crystal & space group & method & result \\
\hline
molybdenum phosphide & Cmcm, orthorhombic & AM05 & DOS within ~0.2 eV of E_F 0.590 states/eV per atom; mean magnitude of the group velocity on the Fermi surface 5.078 10⁵ m/s \\
NaSr2SbO & P4/mmm & MACE-MPA-0 (machine-learned potential) & heat of formation -1.63 eV per atom \\
MgLaSc2Pt2 & C2/m & HSE06 & atomic volume 22.1 Å³ per atom \\
Mg3PtPd2 & P4/mmm, tetragonal & r²SCAN+rVV10 & DOS within ~0.4 eV of E_F 0.249 states/eV per atom \\